Calculated properties

Within MACE-MPA-0 (machine-learned potential), a neutral O interstitial in IrO2 (P42/mnm) (24-atom cell, O-rich) is found to have a defect formation energy of 2.9 eV.
Within PBE, a neutral As interstitial in rock-salt ScAs (32-atom cell, As-rich growth conditions) (remark: doubtful: it includes the strain energy of another functional's geometry) is found to have a defect formation energy of 4.7 eV.
Neutral interstitial H in Ga2CS (R3m, No. 160) (28-atom simulation cell, with respect to the elemental phases) was studied in MACE-MPA-0 (machine-learned potential), where its defect formation energy equals -0.2 eV.
Within LDA, a neutral Ga vacancy defect in GaAlNAs (P3m1, No. 156) (36-atom simulation cell, with respect to the elemental phases) (remark: doubtful: it includes the strain energy of another functional's geometry) is found to have a defect formation energy of 1.2 eV.
Within PET-OMAD-S (machine-learned potential), a neutral Te vacancy defect (site 1 of 3) in WMoSeTe3 (P3m1, No. 156) (24-atom simulation cell, with respect to the elemental phases) (remark: doubtful: it includes the strain energy of another functional's geometry) is found to have a defect formation energy of 2.7 eV.
A neutral Sn interstitial in NbSn2S4Se2 (P3m1, No. 156) (36-atom simulation cell, with respect to the elemental phases) was studied in optB88-vdW (remark: doubtful: it includes the strain energy of another functional's geometry), where its defect formation energy equals 1.7 eV.
Within PBE, neutral antisite As on the Al sublattice (next to 4 P) in In2Al2P3As (Amm2, No. 38) (32-atom simulation cell, with respect to the elemental phases) is found to have a defect formation energy of 2.4 eV.
A neutral Al vacancy defect in cubic Laves phase YAl2 (24-atom cell, Al-rich growth conditions) was studied in PET-OMat-S (machine-learned potential), where its defect formation energy equals 1.9 eV.